{"formula": "Ti₉O₂N₄", "sg": "P3̄c1", "xc": "DFT-r2SCAN", "wavelength at the reflectance minimum [nm]": 470, "R at the reflectance dip [%]": 46}
{"formula": "RhPd2In4", "sg": "I4/mmm", "xc": "DFT-r2SCAN", "wavelength at the reflectance minimum [nm]": 630, "R at the reflectance dip [%]": 42}
{"formula": "GaIrRhSc", "sg": "F4̄3m", "xc": "DFT-r2SCAN", "wavelength at the reflectance minimum [nm]": 410, "R at the reflectance dip [%]": 37}
{"formula": "ZnRhNiZr", "sg": "F4̄3m", "xc": "DFT-r2SCAN", "wavelength at the reflectance minimum [nm]": 660, "R at the reflectance dip [%]": 37}
{"formula": "TlNd₃", "sg": "Pm3̄m", "xc": "DFT-r2SCAN", "wavelength at the reflectance minimum [nm]": 400, "R at the reflectance dip [%]": 39}
{"formula": "Zn₂AgMg₄", "sg": "R3̄m", "xc": "DFT-r2SCAN", "wavelength at the reflectance minimum [nm]": 700, "R at the reflectance dip [%]": 64}
{"formula": "GaAuPdTi", "sg": "F4̄3m", "xc": "DFT-r2SCAN", "wavelength at the reflectance minimum [nm]": 630, "R at the reflectance dip [%]": 41}
{"formula": "Al₃Au₂Sr", "sg": "C2/m", "xc": "DFT-r2SCAN", "wavelength at the reflectance minimum [nm]": 470, "R at the reflectance dip [%]": 45}